First-principles data

Crystal  System  Theory  Remark  Diffuseness 1 - p of electron scattering (share of drift momentum lost, 0 if specular)  Added resistivity times thickness per surface of a thick film [μΩ cm nm]  Diffuse-scattering cross-section per defect [Å²]  Rise in resistivity times thickness over the clean surface's, scaled to one defect per nm² [μΩ cm nm]
fcc Ir(111) with one surface Ir vacancy per cell  lateral cell area of 102 Å²  PBEsol + Boltzmann transport  the same calculation in r2SCAN missed its lab check  0.703  4.13  17.1  1.00